La4C5Cl2 [C2/m] was studied in r2SCAN meta-GGA, where its ⟨q_Bader⟩(La) equals 1.74 e, its ⟨q_Bader⟩(C) equals -1.06 e and its ⟨q_Bader⟩(Cl) equals -0.83 e.
Ag3CuF6 [P-1] was studied in r²SCAN+U, where its ⟨q_Bader⟩(Ag) equals 0.93 e, its ⟨q_Bader⟩(Cu) equals 1.45 e and its ⟨q_Bader⟩(F) equals -0.71 e.
TiPd3Pt4 [I4/mmm] was studied in r2SCAN meta-GGA, where its ⟨q_Bader⟩(Ti) equals 1.70 e, its ⟨q_Bader⟩(Pd) equals -0.01 e and its ⟨q_Bader⟩(Pt) equals -0.42 e.
Np3As4 [I-43d] was studied in r2SCAN meta-GGA, where its ⟨q_Bader⟩(Np) equals 1.57 e and its ⟨q_Bader⟩(As) equals -1.18 e.
Bi9I2 [P21/m] was studied in r²SCAN+rVV10, where its ⟨q_Bader⟩(Bi) equals 0.11 e and its ⟨q_Bader⟩(I) equals -0.50 e.
Within r²SCAN+rVV10, Sr3BiSe4 [I4/mmm] is found to have a ⟨q_Bader⟩(Sr) of 1.51 e, a ⟨q_Bader⟩(Bi) of 0.70 e and a ⟨q_Bader⟩(Se) of -1.31 e.
Within r2SCAN meta-GGA, SrLa2Rh4As4 [Pmmm] is found to have a ⟨q_Bader⟩(Sr) of 1.41 e, a ⟨q_Bader⟩(La) of 1.63 e, a ⟨q_Bader⟩(Rh) of -0.57 e and a ⟨q_Bader⟩(As) of -0.60 e.
Nb2VMn5B2 [P4/mbm] was studied in r2SCAN meta-GGA, where its ⟨q_Bader⟩(Nb) equals 1.05 e, its ⟨q_Bader⟩(V) equals 0.64 e, its ⟨q_Bader⟩(Mn) equals -0.10 e and its ⟨q_Bader⟩(B) equals -1.13 e.
Within r2SCAN meta-GGA, Ag4SeF3 [I4/mmm] is found to have a ⟨q_Bader⟩(Ag) of 0.68 e, a ⟨q_Bader⟩(Se) of -0.45 e and a ⟨q_Bader⟩(F) of -0.76 e.
Within r²SCAN+rVV10, C3H8N2S2 [P21/c] is found to have a ⟨q_Bader⟩(C) of 0.27 e, a ⟨q_Bader⟩(H) of 0.26 e, a ⟨q_Bader⟩(N) of -1.21 e and a ⟨q_Bader⟩(S) of -0.26 e.
Within r2SCAN meta-GGA, BaSr3Mg [C2/m] is found to have a ⟨q_Bader⟩(Ba) of 0.16 e, a ⟨q_Bader⟩(Sr) of 0.57 e and a ⟨q_Bader⟩(Mg) of -1.74 e.
Within r²SCAN+rVV10, KNaSe [Pnma] is found to have a ⟨q_Bader⟩(K) of 0.77 e, a ⟨q_Bader⟩(Na) of 0.82 e and a ⟨q_Bader⟩(Se) of -1.59 e.
Ni2Fe3Sb(PO4)6 [R3] was studied in r²SCAN+U, where its ⟨q_Bader⟩(Ni) equals 1.46 e, its ⟨q_Bader⟩(Fe) equals 2.07 e, its ⟨q_Bader⟩(Sb) equals 3.25 e, its ⟨q_Bader⟩(P) equals 3.90 e and its ⟨q_Bader⟩(O) equals -1.49 e.
C3H14FGe2InN2O7 [P-1] was studied in r²SCAN+rVV10, where its ⟨q_Bader⟩(F) equals -0.75 e.
Mo2IrB2 [P4/mbm] was studied in r2SCAN meta-GGA, where its ⟨q_Bader⟩(Mo) equals 0.95 e, its ⟨q_Bader⟩(Ir) equals -0.94 e and its ⟨q_Bader⟩(B) equals -0.48 e.
Within r2SCAN meta-GGA, MgGa3 [Pm-3m] is found to have a ⟨q_Bader⟩(Mg) of 1.58 e and a ⟨q_Bader⟩(Ga) of -0.53 e.